We ran MACE-MPA-0 (machine-learned potential) on Ag2 In2 Sb1 Sn1 (space group P-4m2) and found that its single-crystal elastic constant C11 is 53.96 GPa, its single-crystal elastic constant C12 is 44.46 GPa, its single-crystal elastic constant C13 is 36.15 GPa, its single-crystal elastic constant C33 is 63.24 GPa and its single-crystal elastic constant C44 is -20.96 GPa.
When Ba1 In2 La1 (space group P4/mmm) is calculated with PET-OMAD-S (machine-learned potential), the single-crystal elastic constant C11 is 31.71 GPa, the single-crystal elastic constant C12 is 41.96 GPa, the single-crystal elastic constant C13 is 28.05 GPa, the single-crystal elastic constant C33 is 40.82 GPa and the single-crystal elastic constant C44 is 23.42 GPa.